Computed values

We ran HSE06 on a C atom (bonded to 3 C at 1.51 to 1.53 Å; 0.5 Å from the defect's centre; 5.7 Å into the 4H-SiC from the interface) at a Si vacancy (charge +2; 5.3 Å into the 4H-SiC from the interface) in a stack of heterostructure of SiO$_2$ on 4H-SiC with (11$\bar{2}$0) substrate orientation (remark: one small model of the interface; atoms move off their sites) and found that its IAO-derived net atomic charge q(C) in the ground state is 0.17 e.